* gas-phase reaction BH2(OH) → BH + H2O: CCSD(T)//PBE0-D3(BJ) (remark: not checked against measurements) ΔH_rxn at 298 K 468.2 kJ mol⁻¹
* reaction of SiCl(CH3)3 with N2H4 to form SiCl(CH3)2(NHNH2) and CH4 in the gas phase: ωB97M-V//ωB97X-D3(BJ) ΔrH(298 K) -65.6 kJ mol⁻¹, ΔGr at 1 bar and 100 °C -60.8 kJ mol⁻¹, ΔGr at 1 bar and 200 °C -59.3 kJ mol⁻¹, ΔGr at 1 bar and 300 °C -57.7 kJ mol⁻¹, ΔGr at 1 bar and 400 °C -56.0 kJ mol⁻¹
* gas-phase reaction Si2H6 → SiH3SiH2 + H: optB88-vdW//PBE0-D3(BJ) (remark: not checked against measurements) ΔrH(298 K) 364.7 kJ mol⁻¹
* the gas-phase reaction Ta((CH3)3CN)(N(CH3)2)3 → Ta((CH3)3CN)(N(CH3)2)2 + N(CH3)2: ωB97M(2)//PBE0-D3(BJ) (remark: not checked against measurements) ΔrH(298 K) 390.6 kJ mol⁻¹
* gas-phase reaction Sn(hmds)2 + HF → SnF(hmds) + SiMe3(NHSiMe3), hmds: bis(trimethylsilyl)amido: r2SCAN-D4//PBE0-D3(BJ) (remark: not checked against measurements) ΔH_rxn at 298 K -88.0 kJ mol⁻¹
* gas-phase reaction SiBr4 → SiBr3 + Br: ωB97M-V//PBE0-D3(BJ) ΔrH(298 K) 362.1 kJ mol⁻¹
* the gas-phase reaction Al(CH3CH(CH3)O)(CH3)2 + cyclo[OSiH2OSiH2OSiH2] → Al(OSiH2OSiH2OSiH2CH3)(CH3CH(CH3)O)(CH3), second reactant: a molecular model of a siloxane ring of three Si; surface modeled: silica: ωB97M-V//ωB97X-D3(BJ) (remark: not checked against measurements; the new group bends back onto the metal, which a surface may not allow) ΔrH(298 K) -131.2 kJ mol⁻¹, ΔGr at 1 bar and 100 °C -58.6 kJ mol⁻¹, ΔGr at 1 bar and 200 °C -39.2 kJ mol⁻¹, ΔGr at 1 bar and 300 °C -20.0 kJ mol⁻¹, ΔGr at 1 bar and 400 °C -0.9 kJ mol⁻¹
* gas-phase reaction TaF4(OEt) → TaF4(OH) + C2H4: PBE0-D3(BJ) (remark: not checked against measurements) ΔH_rxn at 298 K 85.6 kJ mol⁻¹, entropy of reaction, ΔS_rxn (T = 298 K, P = 1 bar) 149 J/(mol K)
* gas-phase reaction CH2C(OH)CHCO → CH2C(CH)OH + CO: optB88-vdW//PBE0-D3(BJ) (remark: not checked against measurements; a species has a lower, rearranged form) ΔrH(298 K) 304.9 kJ mol⁻¹
* gas-phase reaction MoOF4 + Si(OCH3)(OSiH3)3 → MoO(CH3O)F3 + SiF(OSiH3)3, second reactant: a molecular model of a methoxy group; surface modeled: silica: CCSD(T)//ωB97X-D3(BJ) (remark: not checked against measurements) ΔrH(298 K) -47.3 kJ mol⁻¹
* gas-phase reaction HfEt4 + HF → HfEt3F + C2H6: r2SCAN-D4//PBE0-D3(BJ) ΔH_rxn at 298 K -251.4 kJ mol⁻¹
* the gas-phase reaction Al(C2H5)2(EtCp) → Al(cyclo[C(CH2CH2)CHCHCHCH])(C2H5) + C2H6: r2SCAN+rVV10//PBE0-D3(BJ) (remark: not checked against measurements) ΔrH(298 K) 54.7 kJ mol⁻¹
* gas-phase reaction CH3C(CH3)O → CH3C(CH2)O + H: optB88-vdW//PBE0-D3(BJ) (remark: not checked against measurements) ΔrH(298 K) 391.5 kJ mol⁻¹
* reaction of NbBr5 with HCOOH to form Nb(HCOO)Br4 and HBr in the gas phase: r2SCAN-D4//ωB97X-D3(BJ) (remark: the same calculation in ωB97M-V missed its lab check on transition metals' reaction enthalpies) ΔrH(298 K) -13.7 kJ mol⁻¹
* gas-phase reaction Co(acac)3 + HF → CoF(acac)2 + Hacac, acac: acetylacetonato: r2SCAN-D4//PBE0-D3(BJ) (remark: not checked against measurements; the functionals disagree widely; a ground state's spin is unsure) ΔH_rxn at 298 K 108.9 kJ mol⁻¹
* gas-phase reaction Al(N(CH3)2)2F → Al(N(CH3)2)2 + F: rev-vdW-DF2//PBE0-D3(BJ) (remark: not checked against measurements) ΔrH(298 K) 663.8 kJ mol⁻¹